First-principles data

- bilayer with BiTeBr on top of HfSeS: HSE06 with r2SCAN's spin-orbit shift calculated E_g(HfSeS) 1.41 eV, calculated E_g(BiTeBr) 1.41 eV
- Fm-3m Li2S (110)/F-43m GaAs (110) interface: r2SCAN+rVV10 work of separation (WoS) 1.12 J m-2, shortest interfacial contact distance 2.46 angstrom, interface dipole potential step ΔV -1.35 eV